CCSD(T)//ωB97X-D3(BJ) run on gas-phase dissociative electron attachment e⁻ + GaF3(NCMe) → GaF2(NCMe) + F⁻, NCMe: acetonitrile (remark: not checked against measurements) finished: thermodynamic energy threshold E_thr at 0 K = 2.42 eV